DFT results

PET-MAD-S 1.6+D3(BJ) (machine-learned potential) run on In2Al2P3Sb (space group Amm2), Imm2 order finished: total energy with respect to the Cmm2-ordered phase = 9.831 meV atom⁻¹
SevenNet-l3i5+D3(BJ) (machine-learned potential) run on ZrGe2SiO8 (space group Cmmm) finished: total energy with respect to the Cmm2-ordered phase = -9.793 meV atom⁻¹
PBEsol run on TaLi3Se2Te2 (space group Cm) finished: total energy with respect to the Cmm2-ordered phase = -0.002 meV atom⁻¹
PBEsol run on Ti2Sn3O10 (space group P-421m) (remark: doubtful: it includes the strain energy of another functional's geometry) finished: total energy with respect to the Cmm2-ordered phase = -9.126 meV atom⁻¹
PBEsol run on Zn3CdS2Te2 (space group Amm2), Imm2 site ordering finished: total energy with respect to the Cmm2-ordered phase = 3.116 meV atom⁻¹